Calculated properties

strontium iron tantalum oxide (Sr2FeTaO6) [Fm-3m] / MS0 (remark: not the ground state) / max. atomic spin moment ms 4.170 Bohr magnetons
fergusonite gadolinium niobate, substitutional Ru impurity at the Nb site, 1 in 4 / PBEsol / max. atomic spin moment ms 6.873 Bohr magnetons